Computed values

formula & symmetry & theory & result \\
\hline
LaRu2(100)/Si(100) stack & - & r2SCAN+rVV10 & shortest interatomic distance across the interface 2.32 Å; interface dipole potential -1.49 eV \\
Cd4Al6O12Te & #217 & an optimally tuned hybrid (PBE-based, with a spin-orbit correction) & offset of the lowest direct gap above the band gap, calculated with the optimally tuned hybrid 0.00 eV \\
Hf2ZnN(130) surface & #63 & r²SCAN & surface energy γ 1.9 J/m2 \\
ZnSiO3(100)/TiO2(101) [P4_2/mnm] stack & - & r2SCAN+rVV10 with HSE06 band edges & valence band lineup (film measured from the substrate) -1.41 eV; conduction band lineup (film measured from the substrate) 0.761 eV \\